Zr4N2O5 (I4cm) | r²SCAN+rVV10 | computed direct band gap 2.891 eV
Al5GaN5As (P1), +1.2% biaxial strain in the (001) plane | DFT-r2SCAN | computed direct band gap 1.416 eV
Pb4STe3 (R-3m), -1.5% biaxial strain in the (0001) plane | DFT-r2SCAN | computed direct band gap 0.662 eV
calcium ferrite-type CaAl2O4 (Pnma) | rev-vdW-DF2 | computed direct band gap 4.825 eV